Calculated properties

Si–Si bond cleavage in the silicon cluster model Si(SiH3)(OH)2-SiH3 by OH⁻ in the presence of N(CH3)4⁺ in aqueous solution, 3 further explicit waters, etchant at 1 mol/L, its parts already together, associative path | LC-ωPBE-D3(BJ)/SMD//B3LYP-D4 (remark: this method missed its lab check) | G_rel of the reactant complex (RC) at 25 °C, with the infinitely separated reactants set to zero -23.1 kJ/mol | Gibbs free energy of the first transition state (Si-O bond formation) relative to the separated reactants at 25 °C 33.7 kJ/mol | Gibbs free energy of the first intermediate (adduct) relative to the separated reactants at 25 °C 13.9 kJ/mol | G(INT2) − G(separated reactants) at 25 °C (bond broken, new group on the center) -5.8 kJ/mol | G(TS3, H transfer) − G(isolated reactants) at 25 °C -8.2 kJ/mol | product-complex free energy at 25 °C, referenced to the free reactants -116.5 kJ/mol
rupture of the Si–Ge bond of SiH2(GeH3)-GeH3 (a molecular model of SiGe) in water on attack by HO2⁻ (whose O–O linkage stays intact), 3 further explicit waters, etchant at 1 mol/L, associative path | r2SCAN-D4/SMD//B3LYP-D4 (remark: this method missed its lab check) | G_rel of the reactant complex (RC) at 25 °C, with the infinitely separated reactants set to zero 21.2 kJ/mol | Gibbs free energy of the first transition state (Si-O bond formation) relative to the separated reactants at 25 °C 30.7 kJ/mol | Gibbs free energy of the first intermediate (adduct) relative to the separated reactants at 25 °C 13.9 kJ/mol | G(INT2) − G(separated reactants) at 25 °C (bond broken, new group on the center) 33.0 kJ/mol | G(TS3, H transfer) − G(isolated reactants) at 25 °C 28.9 kJ/mol | product-complex free energy at 25 °C, referenced to the free reactants -39.8 kJ/mol
rupture of the Si–O bond of Si(OSiH3)F2-OSiH3 (a molecular model of SiO2) on attack by acetic acid in water, 3 further explicit waters, etchant at 1 mol/L, associative path | PBE0-D3(BJ)/SMD//B3LYP-D4 (remark: this method missed its lab check) | G_rel of the reactant complex (RC) at 25 °C, with the infinitely separated reactants set to zero 32.9 kJ/mol | relative Gibbs energy of the intermediate adduct (25 °C, separated reactants taken as zero) 51.6 kJ/mol | Gibbs energy change from the separated reactants to transition state 2 (Si–O bond scission accompanied by 2 hydrogen transfers) at 25 °C 84.3 kJ/mol | product-complex free energy at 25 °C, referenced to the free reactants 61.7 kJ/mol
Si-C hydrolysis step in acidic wet etching of low-k OSG (modeled by the SiF3-CH3 cluster) with aqueous H3O⁺, 4 further explicit waters, etchant at 1 mol/L, associative path | r2SCAN-D4/SMD//B3LYP-D4 (remark: this method missed its lab check; probably too high, as the hydronium must stay beside the bond) | G_rel of the reactant complex (RC) at 25 °C, with the infinitely separated reactants set to zero 28.9 kJ/mol | Gibbs free energy of the first transition state (Si-O bond formation and H transfer) relative to the separated reactants at 25 °C 67.1 kJ/mol | relative Gibbs energy of the intermediate adduct (25 °C, separated reactants taken as zero) 64.8 kJ/mol | Gibbs energy of the second transition state relative to the separated reactants (Si-O forms, Si-C breaks and H transfer, 25 °C) 151.5 kJ/mol | product-complex free energy at 25 °C, referenced to the free reactants -47.0 kJ/mol
the aqueous cleavage of the Ge-Si bond of Ge(SiH3)(OH)2-SiH3 (a cluster model of SiGe) by F⁻ with NH4⁺, 3 further explicit waters, etchant at 1 mol/L, its parts already together, associative path | LC-ωPBE-D3(BJ)/SMD//B3LYP-D4 (remark: this method missed its lab check) | G_rel of the reactant complex (RC) at 25 °C, with the infinitely separated reactants set to zero 17.1 kJ/mol | Gibbs free energy of the first transition state (Ge-F bond formation) relative to the separated reactants at 25 °C 32.7 kJ/mol | Gibbs free energy of the first intermediate (adduct) relative to the separated reactants at 25 °C 31.7 kJ/mol | Gibbs free energy of TS2 (Ge–Si bond cleavage) relative to the separated reactants at 25 °C 143.4 kJ/mol | G(INT2) − G(separated reactants) at 25 °C (bond broken, new group on the center) 134.2 kJ/mol | ΔG(separated reactants → TS3) at 25 °C with 2 H transfers in TS3 145.9 kJ/mol
Si-Si cleavage by HF2⁻(aq) in SiGe modeled as the SiH2(OH)-Si(GeH3)3 cluster, 3 further explicit waters, etchant at 1 mol/L, associative path | r2SCAN-D4/SMD//B3LYP-D4 (remark: this method missed its lab check) | G_rel of the reactant complex (RC) at 25 °C, with the infinitely separated reactants set to zero 17.9 kJ/mol | Gibbs free energy of the first transition state (Si-F bond formation) relative to the separated reactants at 25 °C 54.7 kJ/mol | Gibbs free energy of the first intermediate (adduct) relative to the separated reactants at 25 °C 32.6 kJ/mol | G_rel of the second TS (Si–Si bond rupture, 25 °C, zero at the isolated reactants) 38.1 kJ/mol | G(INT2) − G(separated reactants) at 25 °C (bond broken, new group on the center) 25.0 kJ/mol | G(TS3, H transfer) − G(isolated reactants) at 25 °C 21.2 kJ/mol
aqueous oxidation of the Si-Si bond of Si(OH)3-SiH3 (a cluster model of silicon) by peracetic acid with HF, 3 further explicit waters, etchant at 1 mol/L, its parts already together, multistep oxidation | ωB97M-V/SMD//B3LYP-D4 (remark: this method missed its lab check) | G_rel of the reactant complex (RC) at 25 °C, with the infinitely separated reactants set to zero 13.2 kJ/mol | ΔG(separated reactants → TS1) for Si-O formation with 2 H transfers at 25 °C 67.2 kJ/mol | relative Gibbs energy of the intermediate adduct (25 °C, separated reactants taken as zero) 65.9 kJ/mol | free energy of the second transition state (Si–O bond forming, Si–Si and O–O bonds breaking, hydrogen transfer) with respect to the isolated reactants at 25 °C 81.6 kJ/mol | product-complex free energy at 25 °C, referenced to the free reactants -538.5 kJ/mol
aqueous cleavage of the Si-O bond of Si(OSi(OH)3)(OH)2-OSi(OH)3 (a cluster model of SiO2) by water, 3 further explicit waters, in pure water, associative path | ωB97M-V/SMD//B3LYP-D4 (remark: this method missed its lab check) | G_rel of the reactant complex (RC) at 25 °C, with the infinitely separated reactants set to zero -4.3 kJ/mol | Gibbs free energy of the first intermediate (adduct) relative to the separated reactants at 25 °C 77.0 kJ/mol | Gibbs free energy change from the separated reactants to the second intermediate, an adduct, at 25 °C 67.6 kJ/mol | product-complex free energy at 25 °C, referenced to the free reactants 15.2 kJ/mol